Computed values

According to DFT (r2SCAN), IrBiSe (Pca2<sub>1</sub>) has a shear modulus of elasticity of 77 GPa and a Young's modulus of 193 GPa. At the DFT (PBE) level, TbB4 (P4/mbm) (no spin) shows a shear modulus of elasticity of 145 GPa and a Young's modulus of 343 GPa. At the r²SCAN+rVV10 level, TlSn2SbO8 (Imm2) shows a shear modulus of elasticity of 69 GPa and a Young's modulus of 184 GPa. According to r²SCAN+U, CrMnNaF<sub>6</sub> (P321) has a shear modulus of elasticity of 27 GPa and a Young's modulus of 73 GPa. At the DFT (PBE) level, Pd<sub>2</sub>PbO<sub>4</sub> (I4<sub>1</sub>/a) shows a shear modulus of elasticity of 46 GPa and a Young's modulus of 120 GPa. According to DFT (PBE), ReTaB (Cmcm) has a shear modulus of elasticity of 178 GPa and a Young's modulus of 449 GPa. At the DFT (r2SCAN) level, AuCsO<sub>2</sub> (Cmcm) shows a shear modulus of elasticity of 12 GPa and a Young's modulus of 31 GPa. According to DFT (r2SCAN), InTi<sub>3</sub> (I4/mmm) has a shear modulus of elasticity of 58 GPa and a Young's modulus of 147 GPa. At the DFT (r2SCAN) level, Cr<sub>2</sub>SiB<sub>2</sub> (Cmmm) shows a shear modulus of elasticity of 169 GPa and a Young's modulus of 424 GPa. At the DFT (r2SCAN) level, Sc2MgGe2 (P4/mbm) shows a shear modulus of elasticity of 67 GPa and a Young's modulus of 160 GPa. According to r²SCAN+rVV10, CsZnPdF₅ (Imma) has a shear modulus of elasticity of 15 GPa and a Young's modulus of 40 GPa. According to r²SCAN+rVV10, BeKP (C2/m) has a shear modulus of elasticity of 17 GPa and a Young's modulus of 43 GPa.